{"compound": "process e⁻ + Sc(OH)2 → Sc(OH)⁻ + OH (DEA, gas phase)", "method": "B2GP-PLYP-D3(BJ)//ωB97X-D3(BJ)", "remark": "not checked against measurements", "thermochemical threshold energy at 0 K [eV]": 4.79}
{"compound": "gas-phase ion-pair formation e⁻ + GeMeI2 → GeI2⁻ + CH3⁺ + e⁻", "method": "r2SCAN-D4//ωB97X-D3(BJ)", "remark": "not checked against measurements", "thermochemical threshold energy at 0 K [eV]": 9.59}
{"compound": "the gas-phase dissociative electron attachment e⁻ + Ti(O)H → TiH⁻ + O", "method": "PBE0-D3(BJ)//ωB97X-D3(BJ)", "remark": "not checked against measurements", "thermochemical threshold energy at 0 K [eV]": 6.18}
{"compound": "the gas-phase ion-pair formation e⁻ + In(C5Me5)Me2 → InMe2⁺ + C5Me5⁻ + e⁻", "method": "B2GP-PLYP-D3(BJ)//ωB97X-D3(BJ)", "remark": "not checked against measurements", "thermochemical threshold energy at 0 K [eV]": 6.95}
{"compound": "the gas-phase ion-pair formation e⁻ + TiEtCl3 → TiEtCl2⁺ + Cl⁻ + e⁻", "method": "r2SCAN-D4//ωB97X-D3(BJ)", "remark": "not checked against measurements", "thermochemical threshold energy at 0 K [eV]": 8.28}
{"compound": "O-loss channel forming OsOF2⁻ in DEA to gaseous OsO2F2", "method": "CCSD(T)//ωB97X-D3(BJ)", "remark": "not checked against measurements; a large triples correction", "thermochemical threshold energy at 0 K [eV]": 2.37}
{"compound": "V(OH)⁺ + OH + 2e⁻ channel in electron ionization of gas-phase V(OH)2", "method": "B2GP-PLYP-D3(BJ)//ωB97X-D3(BJ)", "remark": "not checked against measurements", "thermochemical threshold energy at 0 K [eV]": 11.99}
{"compound": "the gas-phase dissociative ionization e⁻ + CoF2(NH2) → CoF2 + NH2⁺ + 2 e⁻", "method": "CCSD(T)//ωB97X-D3(BJ)", "remark": "not checked against measurements", "thermochemical threshold energy at 0 K [eV]": 12.84}